{"formula": "H interstitial in an amorphous In-La mixed oxide (In:La = 5:1 by moles of metal)", "xc": "r2SCAN", "remark": "a learned potential made the glass; not checked against measurements", "site-to-site standard deviation of the minimum single-hop proton migration barrier to another O, q = +1 [eV]": 0.30, "standard deviation over sites of the lowest single-hop migration barrier for H moving between metal atoms, charge state -1 [eV]": 0.21}